Compound & Space group & lab value & Method & Result \\
\hline
InTaO$_{3}$ & C2/m & - & DFT (r2SCAN) & density 6.72 g/cm³; energy above competing phases 79 meV/atom; cohesive energy 6.19 eV/atom \\
Y$_{5}$MnSi$_{3}$ & Pbcm & - & DFT (r2SCAN) & density 4.64 g/cm³; energy above competing phases 178 meV/atom; cohesive energy 4.73 eV/atom; states at Fermi level 0.58 per eV per atom \\
KCa2LaFe2O6(TeO3) & P21 & - & DFT (r2SCAN) & density 4.56 g/cm³; energy above competing phases 65 meV/atom; cohesive energy 5.23 eV/atom \\
La3Ta2N6 & I4/mmm & - & DFT (r2SCAN) & density 8.57 g/cm³; energy above competing phases -150 meV/atom; cohesive energy 6.77 eV/atom; states at Fermi level 0.16 per eV per atom \\
Cd$_{8}$Sb$_{2}$Te$_{5}$ & C2/c & - & r2SCAN+rVV10 & density 5.96 g/cm³; energy above competing phases 12 meV/atom; cohesive energy 2.27 eV/atom \\
MnFeCo & P2$_{1}$/m & - & DFT (r2SCAN) & density 7.67 g/cm³; energy above competing phases 174 meV/atom; cohesive energy 4.23 eV/atom; states at Fermi level 0.46 per eV per atom \\
RuPtAs & Fm-3m & - & r2SCAN+rVV10 & density 13.00 g/cm³; cohesive energy 5.49 eV/atom; states at Fermi level 0.33 per eV per atom \\
pure-silica chabazite (SiO$_{2}$) & - & SiO2 (phase not stated): density 2.65 g/cm³ (crystalline), cohesive energy 1864.9 kJ/mol (standard enthalpy of atomization) & DFT (r2SCAN) & density 1.51 g/cm³; energy above competing phases 21 meV/atom; cohesive energy 6.45 eV/atom \\
Bi$_{2}$Te & P$\bar{3}$m1 & - & r2SCAN+D4 & density 8.53 g/cm³; states at Fermi level 0.042 per eV per atom \\
CsPb14GdS16 & P4/mmm & - & r2SCAN+rVV10 & density 7.19 g/cm³; energy above competing phases 42 meV/atom; cohesive energy 3.85 eV/atom \\
Zr$_{5}$Ge$_{3}$ & I4/mcm & Zr5Ge3 (Mn5Si3 type, P63/mcm): density 7.29 g/cm³ (x-ray density) & DFT (r2SCAN) & density 7.08 g/cm³; energy above competing phases 62 meV/atom; cohesive energy 5.82 eV/atom; states at Fermi level 0.88 per eV per atom \\
Li$_{2}$WO$_{4}$ (lithium tungstate) & Fd$\bar{3}$m & - & DFT (r2SCAN) & density 5.78 g/cm³; energy above competing phases 19 meV/atom; cohesive energy 5.62 eV/atom \\
Rb2Na4Ba6Sr3Te12 & P-3m1 & - & vdW-DF-cx & density 4.55 g/cm³ \\
TiSeS & P6$_{3}$mc & - & r2SCAN+rVV10 & density 4.27 g/cm³; cohesive energy 4.83 eV/atom \\
Zr$_{30}$BeIn$_{4}$CBi$_{18}$ & P31m & - & DFT-LDA & density 10.04 g/cm³; energy above competing phases 12 meV/atom; states at Fermi level 0.42 per eV per atom \\
Rb$_{7}$CuPu$_{8}$Cl$_{48}$ & P3 & - & r2SCAN+U & density 3.36 g/cm³; energy above competing phases 72 meV/atom \\